First-principles data

At the r2SCAN+rVV10 with HSE06 band edges level, tetragonal BaSrTi2O6 (110) [perovskite (100)]/tetragonal ZnSnP2 (100) shows a barrier height for holes going from BaSrTi2O6 to ZnSnP2 of -2.36 eV and a barrier height for electrons going from ZnSnP2 to BaSrTi2O6 of -0.77 eV. According to r2SCAN+rVV10 with HSE06 band edges, rhombohedral AlF3 (10-14)/rhombohedral SrCN2 (01-12) has a barrier height for holes going from AlF3 to SrCN2 of -5.37 eV and a barrier height for electrons going from SrCN2 to AlF3 of 0.97 eV. At the r2SCAN+rVV10 with dielectric-dependent hybrid r2SCAN band edges level, F-43m BP(110) on F-43m SiC(110) shows a barrier height for holes going from BP to SiC of 1.69 eV. At the r2SCAN+rVV10 with HSE06 band edges level, cubic ZnSe (110)/rhombohedral GaF3 (10-14) shows a barrier height for holes going from ZnSe to GaF3 of 5.49 eV and a barrier height for electrons going from GaF3 to ZnSe of 0.07 eV. According to r2SCAN+rVV10 with HSE06 band edges, cubic CaF2 (110)/cubic ZnSe (110) has a barrier height for holes going from CaF2 to ZnSe of -4.59 eV and a barrier height for electrons going from ZnSe to CaF2 of 2.56 eV. According to r2SCAN+rVV10 with HSE06 band edges, Aea2 Si2CN4(100) on C2/m HgCdO2(11-1) has a barrier height for holes going from Si2CN4 to HgCdO2 of 0.28 eV and a barrier height for electrons going from HgCdO2 to Si2CN4 of 4.20 eV. According to r2SCAN+rVV10 with HSE06 band edges, R3m GeTe(11-20) on Pca21 ZrO2(110) has a barrier height for holes going from GeTe to ZrO2 of 4.00 eV and a barrier height for electrons going from ZrO2 to GeTe of -0.80 eV. At the r2SCAN+rVV10 with HSE06 band edges level, F-43m GaSb(100) on R-3m CaGa2As2(11-20) shows a barrier height for holes going from GaSb to CaGa2As2 of -0.49 eV and a barrier height for electrons going from CaGa2As2 to GaSb of -0.28 eV. At the r2SCAN+rVV10 with HSE06 band edges level, orthorhombic Ag2GeO3 (010)/orthorhombic Si2N2O (110) shows a barrier height for holes going from Ag2GeO3 to Si2N2O of 1.06 eV and a barrier height for electrons going from Si2N2O to Ag2GeO3 of -4.35 eV. At the r2SCAN+rVV10 with HSE06 band edges level, Fm-3m Mg2Sn(110) on P42/mnm ZnF2(110) shows a barrier height for holes going from Mg2Sn to ZnF2 of 6.15 eV and a barrier height for electrons going from ZnF2 to Mg2Sn of 0.04 eV. According to r2SCAN+rVV10 with HSE06 band edges, hexagonal WSe2 (0001)/tetragonal FeGa3 (111) has a barrier height for holes going from WSe2 to FeGa3 of -0.53 eV and a barrier height for electrons going from FeGa3 to WSe2 of -0.04 eV. Experiment gives the interface of GaAs with Al0.5Ga0.5As a valence band offset of 0.21 eV (in size, optical). According to r2SCAN+rVV10, F-43m GaAs(100) on P-4m2 AlGaAs2(001) [zincblende (100)], fit 4 (remark: not checked against measurements) has a barrier height for holes going from GaAs to AlGaAs2 of 0.25 eV and a barrier height for electrons going from AlGaAs2 to GaAs of -0.20 eV.